Simulation summary

crystal & space group & system & theory & remark & result \\
\hline
ZrSi5N8 & #82 & - & DFT-LDA & doubtful & electron effective mass m* 1.12 m_e \\
CrCaLiF6 & #163 & ferromagnetic (0001) sheets with alternating magnetization & r2SCAN meta-GGA & - & net spin moment 0.00 μB per atom \\
WSSe & - & freestanding sheet & GGA-PBE & - & hole effective mass m_h* harmonically averaged over directions 0.431 m_e \\
Au3Fe & #221 & - & EAM (force field) & not the ground state & polycrystalline longitudinal elastic wave velocity v_l 3.745 km s⁻¹; polycrystalline transverse sound velocity 1.642 km s⁻¹; Debye temperature from elastic wave velocities 221.3 K \\
Mo3Fe3Al2 & R-3m & - & MACE-MPA-0 (machine-learned potential) & - & ΔH_f -0.08 eV/atom \\
Ga4Mn & #229 & - & PBE+rVV10L & - & average volume per atom 17.4 A^3/atom \\
InLaSb & #109 & - & PET-OMat-S (machine-learned potential) & - & average volume per atom 31.6 A^3/atom \\
ordered PtGe0.5Si0.5 & #26 & +1.6% [100] uniaxial strain & PET-MAD-S 1.6 (machine-learned potential) & - & average volume per atom 15.9 A^3/atom \\
rutile CoF2 & - & -3.6% (001) biaxial strain, out-of-plane dimension fixed & r²SCAN+rVV10 & - & net spin moment 0.00 μB per atom \\
Li2HfWO6 & P4/m & - & GGA-PBEsol & - & ΔH_f -2.51 eV/atom \\
Bi2V3Sc3 & #38 & at 2 GPa & GGA-PBE & doubtful & cell length a 4.855 Å; b 6.150 Å; length of lattice vector c 10.48 Å; ρ_calc 7.492 g cm⁻³; mean NN distance 2.758 Å \\
ordered Sn0.25Si0.25Ge0.5 & #115 & - & r2SCAN meta-GGA & - & ΔH_f 0.07 eV/atom \\